DFT results

| compound | space group | case | method | remark | result | expt. |
|---|---|---|---|---|---|---|
| Cu6Hg2Zn3S9 | I-4m2 | - | r2SCAN meta-GGA | - | formation energy from the elements -0.44 eV/atom | - |
| CsCu(OH)2 | P21/c | - | r2SCAN+rVV10 | - | volume 15.6 A^3/atom | - |
| In2TiO5 | C2/m | - | r2SCAN meta-GGA | - | calculated E_gap 2.52 eV | - |
| N-(trimethylgermyl)dimethylamine at a process temperature of 150 °C | - | - | B3LYP-D3(BJ) saddle energies with OrbMol vibrations in transition-state theory | - | log10 of the oxide selectivity 10.7 | - |
| Li3AgCl4 | R3m | - | r2SCAN meta-GGA | - | density ρ 2.03 g/cm3 | - |
| SiO2 of CHA topology incorporating 2 CH2 linkers | - | - | r2SCAN-D4 | - | bulk modulus under hydrostatic strain 45.2 GPa; H2O binding energy (BE) 35.9 kJ/mol | - |
| fcc LaH3 | - | (111) facet | DFT (PBE) | - | surface energy 0.55 J/m^2 | - |
| Os(0001) surface under +2% strain at 400 °C and 10000 Pa | - | - | RPBE | counted from water less hydrogen | ΔE_O -0.20 eV | - |
| PtO | P42/mmc | - | r2SCAN+rVV10 | - | density ρ 13.76 g/cm3; energy relative to competing phases 108 meV atom⁻¹; cohesive energy 4.90 eV/atom; Fermi-level density of states 0.12 per eV per atom | density 14.1 g/cm³ (tetragonal, 298 K) |
| NaSi2H | P3m1 | - | r2SCAN+rVV10 | - | formation energy from the elements -0.10 eV/atom | - |
| LiGaSnO4 | P4122 | (100) surface | r2SCAN+rVV10 | - | ionisation energy I at the semilocal level 6.39 eV; electron affinity at the semilocal level 3.36 eV | - |
| ScNi3H | Pm-3m | - | r2SCAN+rVV10 | - | net spin moment 0.00 Bohr magnetons per atom | - |
| Ta2Sb | P4/nmm | - | r2SCAN meta-GGA | - | net spin moment 0.00 Bohr magnetons per atom | - |
| Al3InP4 grown anion-first on GaP that is strained by +1.4% | - | - | DFT (PBEsol) | - | magnitude of the barrier-layer strain εb 1.04 % | - |
| AcAlF6 | R-3 | (11-20) facet | r2SCAN+rVV10 | - | ionization energy 9.30 eV | - |
| Rb2Pb2O3 | I213 | - | r2SCAN meta-GGA | - | formation energy from the elements -1.40 eV/atom | - |